LaBiI2Cl (P-3m1, trigonal) | r2SCAN | mass density 5.23 g/cm3 | signed distance to the hull of all other phases (positive above) 145 meV/atom | atomisation energy per atom 3.54 eV per atom | density of states at the Fermi energy 0.02 per eV per atom